Calculated properties

When lammerite (copper(II) arsenate) is calculated with r2SCAN+U, the largest atomic moment is 0.74 μB, the magnetisation is 0.00 T and the lead of parallel spins over the best other order is -10 meV per magnetic atom.
When Pd₄AuIn₃ in P4/mmm is calculated with r2SCAN+rVV10, the energy of formation is -0.52 eV/atom.